First-principles data

At the HSE06 level, T′-lanthanum copper oxide [I4/mmm] (+3% biaxial strain in the (110) plane) shows a lowest optical phonon at the zone centre (negative if imaginary) of 96.53 cm⁻¹.